Calculated properties

formula  system  functional  remark  electric quadrupole coupling constant C_Q of the O-17 nucleus [MHz]
amorphous InGaZnO4  O atom (bonded to 1 In, 1 Ga and 2 Zn; 2.85 Å from the defect) at interstitial H (charge -1; as H on metal; nearest metals Ga at 1.6 Å, Zn at 1.8 Å, Zn at 2.9 Å, Zn at 3.2 Å and Zn at 3.3 Å)  HSE06 on r2SCAN geometries  such values missed their lab check; a learned potential made the glass; the structure isn't a minimum in HSE06; usually not the lowest form at this charge  -2.38